Computed values

When monoclinic Hf2Pd3Cu4 (space group C2/m, no. 12) is calculated with r²SCAN, the density of electronic states at εF is 0.29 per eV per atom. When PaRuPt2 (space group P4/mmm) is calculated with r²SCAN, the Bader partial charge averaged over Pa sites is 1.74 e, the Bader partial charge averaged over Ru sites is -0.27 e and the Bader partial charge averaged over Pt sites is -0.74 e. When hexagonal BaCa2Y6O12 (space group P-6, no. 174) is calculated with HSE06, the calculated min. direct gap is 4.59 eV and the calculated SOC-corrected band gap is 4.58 eV. We ran r²SCAN on tetragonal La2Ni3RuSn4 (space group P-4m2, no. 115) and found that its CIELAB lightness L* is 75, its colour parameter a* is 4, its CIELAB yellow-blue coordinate b* is 7 and its C* is 9. When orthorhombic Nb2NiSeS4 (space group Cmcm, no. 63) is calculated with r²SCAN+rVV10, the Im ε_inter at ħω = 3 eV is 6.6 and the Im ε_inter at ħω = 5 eV is 10. When tetragonal Fe2RuGa (space group P4/mmm, no. 123) is calculated with r²SCAN, the electric field gradient (EFG) Vzz at gallium nuclei is 3.26 ×10²¹ V/m², the gallium electric field gradient (EFG) asymmetry parameter is 0.00, the abs(CQ) for Ga is 13.5 MHz and the maximum gallium nuclear quadrupole resonance (NQR) frequency is 6.74 MHz. When monoclinic CaRh3P2 (space group C2/m, no. 12) is calculated with r²SCAN, the minimum Rh–P interatomic distance is 2.28 angstrom and the minimum Ca–P interatomic distance is 2.94 angstrom. When cubic KBaRhF6 (space group F-43m, no. 216) is calculated with r²SCAN, the minimum Rh–F interatomic distance is 1.97 angstrom, the minimum Ba–F interatomic distance is 2.88 angstrom and the minimum K–F interatomic distance is 2.88 angstrom.